gas-phase reaction MoCp(CO)2(NO) → Mo(CO)2(NO) + Cp by PBE0-D3(BJ) => shortest Mo-C separation between the reactant's central atom and its leaving ligand 2.339 Å, largest Mo-C separation between the centre and the leaving ligand in the reactant 2.385 Å, total Wiberg-Mayer bond order to the leaving ligand 1.08, atoms-in-molecules (AIM) charge on the leaving ligand in the reactant -0.37 e, vertical bond dissociation energy, electronic energy only 554 kJ/mol
the gas-phase reaction MoCpH(CO)3 → MoH(CO)3 + Cp by PBE0-D3(BJ) => shortest Mo-C separation between the reactant's central atom and its leaving ligand 2.329 Å, largest Mo-C separation between the centre and the leaving ligand in the reactant 2.377 Å, total Wiberg-Mayer bond order to the leaving ligand 1.15, atoms-in-molecules (AIM) charge on the leaving ligand in the reactant -0.33 e, vertical bond dissociation energy, electronic energy only 571 kJ/mol